Computed values

RuO2 (space group P42/mnm), H substituting for O, 1 in 16 by r²SCAN+D3(BJ)-ATM (remark: doubtful: it includes the strain energy of another functional's geometry) => substitution energy 2.66 eV
Sc<sub>4</sub>Hf<sub>3</sub>TaN<sub>8</sub> (space group R-3m, #166), sulfur substituting for nitrogen (S<sub>N</sub>) (next to 3 Hf and 3 Sc), 1 in 16 by r2SCAN (remark: doubtful) => substitution energy 2.80 eV
Ba2TiSnO6 (space group Fm-3m), K substituting for Ba, 1 in 8 by PET-OMAD-S (machine-learned potential) => substitution energy 3.39 eV
Y<sub>2</sub>GaTe (space group C2/c, #15), silicon substituting for gallium (Si<sub>Ga</sub>), 1 in 10 by SOGGA (remark: doubtful: it includes the strain energy of another functional's geometry) => substitution energy -0.53 eV
HgO (space group P3221), Se substituting for Hg, 1 in 12 by rVV10 => substitution energy 0.83 eV
RbHS (space group R3m), K substituting for Rb, 1 in 12 by PBEsol => substitution energy 0.01 eV
zero-dimensional perovskite tetracesium lead hexabromide, copper substituting for lead (Cu<sub>Pb</sub>), 1 in 4 by PBEsol => substitution energy 2.42 eV
Zr<sub>6</sub>RuTe<sub>2</sub> (space group P31m, #157), iodine substituting for tellurium (I<sub>Te</sub>), 1 in 6 by SevenNet-l3i5 (machine-learned potential) => substitution energy 1.28 eV
FrMnCl<sub>3</sub> (space group P6<sub>3</sub>/mmc, #194), bismuth substituting for manganese (Bi<sub>Mn</sub>), 1 in 6 by PBEsol => substitution energy 1.77 eV
GaB<sub>5</sub>P<sub>6</sub> (space group P1, #1), silicon substituting for boron (Si<sub>B</sub>) (site 3 of 5), 1 in 10 by r²SCAN+rVV10+SOC (remark: doubtful: it includes the strain energy of another functional's geometry) => substitution energy 1.71 eV
Zr<sub>3</sub>AlC<sub>2</sub> MAX phase, boron substituting for carbon (B<sub>C</sub>), 1 in 16 by PBEsol => substitution energy 1.30 eV
ordered Mg<sub>0.25</sub>Zn<sub>0.75</sub>O (space group Cc, #9), gallium substituting for zinc (Ga<sub>Zn</sub>) (site 3 of 3), 1 in 12 by PBEsol => substitution energy -0.18 eV
Nb4O5 (space group P42/nmc), Lu substituting for Nb, 1 in 16 by PET-OMat-S (machine-learned potential) => substitution energy -2.02 eV
δ-Al<sub>3</sub>Ni<sub>2</sub>, platinum substituting for aluminum (Pt<sub>Al</sub>) (6-fold site), 1 in 18 by r2SCAN => substitution energy 1.36 eV
Y<sub>4</sub>Zn<sub>3</sub>In (space group R-3m, #166), lead substituting for indium (Pb<sub>In</sub>), 1 in 4 by BEEF-vdW (remark: doubtful: it includes the strain energy of another functional's geometry) => substitution energy 0.05 eV
Hf<sub>5</sub>Te<sub>4</sub> (space group I4/m, #87), indium substituting for hafnium (In<sub>Hf</sub>) (13-fold site), 1 in 15 by SevenNet-l3i5 (machine-learned potential) => substitution energy 1.53 eV
La<sub>5</sub>Ir<sub>2</sub>Sn (space group Fmmm, #69), aluminum substituting for tin (Al<sub>Sn</sub>), 1 in 4 by r²SCAN+SOC => substitution energy 1.53 eV
Rb<sub>5</sub>Co<sub>2</sub>O<sub>4</sub> (space group P-1, #2), nickel substituting for cobalt (Ni<sub>Co</sub>) (3-fold site), 1 in 8 by r2SCAN => substitution energy 0.30 eV
Ba<sub>3</sub>SSe<sub>2</sub> (space group P-3m1, #164), bromine substituting for sulfur (Br<sub>S</sub>), 1 in 4 by LDA (remark: doubtful: it includes the strain energy of another functional's geometry) => substitution energy 0.18 eV
SrCu<sub>4</sub>As<sub>2</sub> (space group P4<sub>2</sub>/mnm, #136), zinc substituting for copper (Zn<sub>Cu</sub>), 1 in 16 by r²SCAN+D3(BJ) => substitution energy -0.01 eV
SnSb<sub>2</sub>Te<sub>4</sub> (space group R-3m, #166), manganese substituting for tin (Mn<sub>Sn</sub>), 1 in 4 by r²SCAN+rVV10 => substitution energy -0.41 eV
Ba<sub>3</sub>LaSn<sub>2</sub>O<sub>9</sub> (space group P-3m1, #164), aluminum substituting for tin (Al<sub>Sn</sub>), 1 in 4 by HSE06 => substitution energy -0.58 eV
C15 TiCo<sub>2</sub>, copper substituting for titanium (Cu<sub>Ti</sub>), 1 in 8 by BEEF-vdW => substitution energy 1.19 eV
Cd<sub>4</sub>Hg<sub>3</sub>S<sub>5</sub>Se<sub>2</sub> (space group Cm, #8), iodine substituting for selenium (I<sub>Se</sub>) (next to 3 Cd and 1 Hg), 1 in 6 by HSE06 => substitution energy 0.78 eV
cubic perovskite BaFeO<sub>3</sub>, gallium substituting for iron (Ga<sub>Fe</sub>), 1 in 7 by r2SCAN (remark: doubtful: the cells may differ in a second way, such as a distortion that only some of them made, so their differences needn't come from the stated change) => substitution energy -0.55 eV
VZn<sub>7</sub> (space group Fm-3m, #225), hafnium substituting for vanadium (Hf<sub>V</sub>), 1 in 4 by PBEsol => substitution energy -0.10 eV
Zn<sub>2</sub>SnSe<sub>4</sub> (space group I-42m, #121), antimony substituting for tin (Sb<sub>Sn</sub>), 1 in 5 by r2SCAN => substitution energy 1.47 eV
PtPdAl (space group Pnma), Hg substituting for Al, 1 in 8 by HSE06 => substitution energy 2.79 eV
Ta<sub>2</sub>CrS<sub>5</sub>Se (space group Cm, #8), bismuth substituting for selenium (Bi<sub>Se</sub>), 1 in 4 by HSE06+D3(BJ) => substitution energy 1.68 eV
In<sub>5</sub>Al<sub>2</sub>P<sub>7</sub> (space group P1, #1), germanium substituting for indium (Ge<sub>In</sub>) (site 2 of 5), 1 in 10 by SevenNet-0 (machine-learned potential) => substitution energy 0.34 eV
tetragonal barium tungstate, manganese substituting for tungsten (Mn<sub>W</sub>), 1 in 4 by PBEsol => substitution energy 3.80 eV
C15 NbCr2 (space group Fd-3m), Bi substituting for Cr, 1 in 16 by PBEsol => substitution energy 1.67 eV